Simulation summary

Formula & Space group & Theory & Shear modulus (Hill average) [GPa] & Young's modulus (Hill average) [GPa] & Elastic constant C11 [GPa] & Elastic constant C12 [GPa] & Elastic constant C13 [GPa] & Elastic constant C33 [GPa] \\
\hline
InAl2ScO6 & R3, #146 & DFT (PBEsol) & 98.03 & 253.7 & 363.9 & 164.1 & 124.0 & 308.9 \\